Simulation summary

Crystal & Space group & Case & Theory & Remark & Result \\
\hline
MnV3P2 & I4mm & - & GGA-PBEsol & without LO-TO splitting & highest Γ-point phonon frequency 449 cm-1 \\
Co$_{4}$ZrTaSi$_{4}$ & Cmmm, #65 & - & GGA-PBEsol & - & N(E) within ~0.4 eV of E$_{F}$ 0.550 states/eV per atom; Hill-averaged shear modulus G$_{H}$ 119.3 GPa; E$_{Hill}$ 302.4 GPa; highest Gamma-point phonon wavenumber of the calculated cell 552.0 cm-1; mixing energy relative to Co$_{2}$ZrSi$_{2}$ and Co$_{2}$TaSi$_{2}$ in the I4/mmm structure 0.950 meV atom⁻¹; Poisson's ratio (Hill) 0.267 \\
InAuSn & F-43m & - & PET-OMat-S (machine-learned potential) & without LO-TO splitting & highest Γ-point phonon frequency 104 cm-1 \\
SrCaBi2O6 & R3 & -2.25% biaxial strain in the (10-10) plane & rev-vdW-DF2 & - & atomic volume 15.5 Å³/atom \\
GaAlB$_{2}$P$_{4}$ & Amm2, #38 & - & vdW-DF2 & - & hole effective mass (harmonic mean over directions) 0.277 m₀ \\
beta-magnesium silver antimonide & - & - & GGA-PBEsol & - & formation energy -0.23 eV/atom \\
HfZrTa$_{2}$Si$_{2}$ & I4mm, #107 & - & r²SCAN & - & calculated band gap E$_{g}$ 0.00 eV \\
AuBiO$_{4}$ & I-4, #82 & - & HLE16 & doubtful & hole effective mass (harmonic mean over directions) 2.850 m₀ \\
Al$_{2}$GaInP$_{4}$ & P-42m & - & r²SCAN & - & atomic volume 21.7 Å³/atom \\
Ba$_{4}$Cd$_{2}$Bi$_{3}$As & Cm, #8 & - & GGA-PBEsol & - & formation energy -0.83 eV/atom \\
B-Ta2O5 & C2/c & -0.5% biaxial strain in the (001) plane & r²SCAN & without LO-TO splitting & highest Γ-point phonon frequency 962 cm-1 \\
Ca$_{3}$Ag$_{2}$Cu & Cmmm, #65 & - & PET-MAD-S 1.6 (machine-learned potential) & - & bulk elastic modulus 44 GPa \\